Calculated properties

DFT-LDA run on TaSn2S4Se2 [C2/m, No. 12] finished: D(E) averaged from about 0.2 eV below to about 0.2 eV above EF = 0.270 states/eV per atom
r2SCAN meta-GGA run on NbIrNiAl [P42/mmc, No. 131] finished: D(E) averaged from about 0.2 eV below to about 0.2 eV above EF = 0.632 states/eV per atom
DFT-LDA run on TaNb2C [Cmmm] finished: D(E) averaged from about 0.2 eV below to about 0.2 eV above EF = 0.553 states/eV per atom, mean carrier speed at the Fermi energy = 3.904 10⁵ m/s
HISS run on Y3PdIn5 [P-62m, No. 189], uniaxial strain ε = -0.75% along [1-100] finished: D(E) averaged from about 0.2 eV below to about 0.2 eV above EF = 0.232 states/eV per atom, strain-induced change in total energy = 0.466 meV atom⁻¹, uniaxial stress σ (positive in tension) = -0.866 GPa
DFT-LDA run on ZrTe [P-6m2] finished: D(E) averaged from about 0.2 eV below to about 0.2 eV above EF = 0.159 states/eV per atom, mean carrier speed at the Fermi energy = 2.992 10⁵ m/s
DFT-LDA run on BaTeSe2 [P4mm, No. 99] (remark: doubtful: the k-mesh, or the interpolation on it, may be too coarse) finished: D(E) averaged from about 0.2 eV below to about 0.2 eV above EF = 0.024 states/eV per atom
r2SCAN meta-GGA run on PdPtSi2 [P4mm, No. 99], uniaxial strain ε = -0.5% along [100] finished: D(E) averaged from about 0.2 eV below to about 0.2 eV above EF = 0.180 states/eV per atom, mean carrier speed at the Fermi energy = 7.626 10⁵ m/s, strain-induced change in total energy = 0.130 meV atom⁻¹, uniaxial stress σ (positive in tension) = -0.569 GPa
rev-vdW-DF2 run on boron monosulfide (BS) [P63mc, No. 186] finished: D(E) averaged from about 0.2 eV below to about 0.2 eV above EF = 0.338 states/eV per atom, ΔE (vs. R-3m phase) = 878.6 meV atom⁻¹
DFT (PBEsol) run on CuIn3Bi3 [Fmm2] finished: D(E) averaged from about 0.2 eV below to about 0.2 eV above EF = 0.443 states/eV per atom
r2SCAN+D3(BJ) run on WSn2S4Se2 [P-6m2], on the lattice of WMo2S4Se2 finished: D(E) averaged from about 0.2 eV below to about 0.2 eV above EF = 0.135 states/eV per atom
HSE06 hybrid DFT run on BaLaTi2O6 [P4/mmm, No. 123], at a pressure of 20 GPa finished: D(E) averaged from about 0.2 eV below to about 0.2 eV above EF = 0.147 states/eV per atom
HSE06+D3(BJ) run on HfMoS2Te2 [P3m1, No. 156] finished: D(E) averaged from about 0.2 eV below to about 0.2 eV above EF = 0.159 states/eV per atom
DFT-LDA run on MnPdNiGa [I-4m2, No. 119], +2% biaxial strain parallel to (001) finished: D(E) averaged from about 0.2 eV below to about 0.2 eV above EF = 0.504 states/eV per atom, mean carrier speed at the Fermi energy = 3.755 10⁵ m/s, DOS spin polarization near EF = -15.98 %, largest local magnetic moment (spin contribution) = 3.237 Bohr magnetons, strain-induced change in total energy = 5.248 meV atom⁻¹, mean in-plane stress σ∥ (positive = tensile) = 3.050 GPa
DFT (PBEsol) run on MgScS2 [R-3m] finished: D(E) averaged from about 0.2 eV below to about 0.2 eV above EF = 0.416 states/eV per atom, mean carrier speed at the Fermi energy = 4.682 10⁵ m/s, G_Hill = 57.34 GPa, Hill-averaged Young's modulus = 142.1 GPa, c11 = 165.4 GPa, c12 = 48.69 GPa
DFT (PBEsol) run on Hf3VCo4 [P4/mmm, No. 123], (001)-plane biaxial strain: +2%, cell clamped out of plane finished: D(E) averaged from about 0.2 eV below to about 0.2 eV above EF = 0.958 states/eV per atom, DOS spin polarization near EF = 21.99 %, largest local magnetic moment (spin contribution) = 1.076 Bohr magnetons, mean in-plane stress σ∥ (positive = tensile) = 7.097 GPa
LAK run on Ba2HfTaO6 [P4/mmm], +2% biaxial strain in the (110) plane finished: D(E) averaged from about 0.2 eV below to about 0.2 eV above EF = 0.256 states/eV per atom